Simulation summary

triclinic C10H6Te2 (P-1) / r2SCAN+rVV10 shifted to the HSE06 gap / long-wavelength refractive index 2.22 / optical permittivity ε_opt 4.92 / n at 589 nm 2.42 / optical anisotropy Δn in the long-wavelength limit 0.734 / 589 nm birefringence 0.983 / E_onset (direct absorption, α = 1/μm) 2.77 eV